{"formula": "Ag2Al2SeS3", "sg": "C2", "xc": "HSEsol", "calculated direct gap Eg,dir [eV]": 2.852}
{"formula": "Al5RhPt2", "sg": "P3m1", "xc": "MACE-MPA-0 (machine-learned potential)", "elastic modulus C44 [GPa]": 17.16, "Hill-averaged Poisson ratio": 0.381, "vL (polycrystal) [km s⁻¹]": 4.264, "transverse acoustic velocity vT in polycrystalline form [km s⁻¹]": 1.870, "ΘD (elastic) [K]": 253.2}
{"formula": "tetragonal LuNb2Al4", "sg": "I4/mmm, No. 139", "case": "ε_biax = +3% in the (001) plane", "xc": "PBEsol", "mean atomic volume [Å3/atom]": 18.5}
{"formula": "tetragonal Zr2AuNiCu2In2", "sg": "P-4m2, No. 115", "xc": "r2SCAN+rVV10", "mean atomic volume [Å3/atom]": 16.7}
{"formula": "Zr4RuCo", "sg": "I422", "xc": "MVS", "reflectance at 589 nm [%]": 57.76, "n(589 nm)": 3.431, "Im(ñ) at 589 nm": 3.586, "n(193 nm)": 1.087, "Im(ñ) at 193 nm": 2.295}
{"formula": "triclinic C8H24Cl2CuN4O8", "sg": "P-1, No. 2", "xc": "PBEsol+D3(BJ)", "net magnetic moment μ [μB/atom]": 0.02}
{"formula": "LaFCl2", "sg": "R3m", "case": "+1% uniaxial strain along [1-100]", "xc": "rev-vdW-DF2", "orientationally averaged effective hole mass (harmonic average) [mₑ]": 1.114, "energy difference ΔE with respect to the unstrained lattice [meV per atom]": 0.573, "σ_uniaxial (tensile > 0) [GPa]": 0.766}
{"formula": "rhombohedral COTe", "sg": "R3m, No. 160", "xc": "HLE17", "remark": "doubtful", "orientationally averaged effective hole mass (harmonic average) [mₑ]": 2.444}
{"formula": "hexagonal CaGaIn", "sg": "P63/mmc, No. 194", "xc": "r2SCAN", "remark": "doubtful: it relaxed to a cell whose proportions differ from the given one's by over 8%", "mean atomic volume [Å3/atom]": 24.9}
{"formula": "tetragonal Ca3PBrCl2", "sg": "P4/mmm, No. 123", "xc": "revTPSS", "mean atomic volume [Å3/atom]": 27.3}
{"formula": "trigonal In2Ga2P3As", "sg": "P3m1, No. 156", "xc": "r2SCAN", "mean atomic volume [Å3/atom]": 23.6}
{"formula": "BaScSnF", "sg": "P4/nmm", "xc": "r2SCAN", "G_Hill [GPa]": 20.95, "Young's modulus E in the Hill approximation [GPa]": 53.51, "elastic modulus C11 [GPa]": 78.68, "elastic modulus C12 [GPa]": 24.87, "elastic modulus C13 [GPa]": 30.45}